Simulation summary

According to r²SCAN, Sc4TiAsTe2 (space group P2/m, no. 10) (remark: not the ground state) has a D(E) averaged from about 0.2 eV below to about 0.2 eV above EF of 0.553 states/eV per atom, an electron spin polarization in an energy window around EF of -10.41 %, a Voigt–Reuss–Hill shear modulus of 23.80 GPa, an E_VRH of 62.92 GPa, a maximum local spin moment of 1.854 μ_B and a Poisson's ratio (Hill) of 0.322.
According to PBEsol+DMFT, Ti3Pt5 (space group P2/m, no. 10) has a long-time d-shell moment in the paramagnet (maximum over sites) of 0.406 μ_B, a maximum equal-time d-shell moment of 1.607 μ_B and a ratio of the quasiparticle effective mass to the band mass of 1.274.
According to MACE-MPA-0 (machine-learned potential), CoFe2Ni9 (space group P4/mmm) (remark: without LO-TO splitting) has a highest Γ-point phonon frequency of 266 cm-1.
According to HSE06+D3, tetragonal CHN (space group I4mm) (at 1.5 GPa) has a theoretical smallest valence-to-conduction band gap at the same k-point of 8.295 eV.
According to r²SCAN, Pt10PbSi (space group Pmmm, no. 47) has a crystallographic density Dx of 19.30 g/cm³, an average nearest-neighbor distance of 2.741 angstrom, a cell parameter a of 3.977 angstrom, a b-axis length of 4.017 angstrom, a lattice constant c of 11.78 angstrom and an average of the 12 shortest interatomic distances from the Si site of 2.725 angstrom.
According to evGW@r2SCAN, SrScAgSSe2 (space group Cmcm, no. 63) has a theoretical smallest valence-to-conduction band gap at the same k-point of 3.131 eV.
According to HSE06, SrPbMgH6 (space group P3m1, no. 156) has a threshold energy for strong absorption (10 per micrometer) of 3.626 eV, a reflectivity at 589 nm of 19.80 %, a n at 589 nm of 2.603, a k at 589 nm of 0.000, a n at 193 nm of 1.566 and a k at 193 nm of 1.752.
At the PBEsol level, Au8Ag3 (space group C2/m, no. 12) shows a ΘD (elastic) of 177.9 K.